First-principles data

At the LAK on r2SCAN geometries level, a Ga atom (bonded to 4 O at 1.84 to 1.95 Å) in amorphous InGaZnO4 (defect-free, quenched sample 1) (remark: such values missed their lab check; a learned potential made the glass) shows a ⁷¹Ga quadrupole coupling C_Q (eQV_zz/h) of 19.3 MHz.